We ran r2SCAN on r2SCAN+rVV10 geometries on a vacuum-separated HfO2 (111) slab containing 6 cation planes and constructed from the non-centrosymmetric orthorhombic structure (space group Pca2_1) (polar axis c, 1 × (OH⁻ on +P face, H⁺ on −P face) per 45 Å² cell, 2 Al on Hf sites and 1 O vacancy per cell, dopants in the outermost cation plane on the positive side) (remark: not checked against measurements; includes a lasting rearrangement of the host) and found that its solution energy relative to corundum and monoclinic HfO2 is 0.433 eV per Al.

We ran LDA on r2SCAN+rVV10 geometries on a vacuum-separated ZrO2 (-111) slab containing 6 cation layers and constructed from the monoclinic structure (space group P21/c) (2 H2O per face per 44 Å² cell, 2 Al_Zr and 1 O vacancy, surface-layer dopants) (remark: not checked against measurements; includes a lasting rearrangement of the host) and found that its solution energy relative to corundum and monoclinic ZrO2 is 0.459 eV per Al.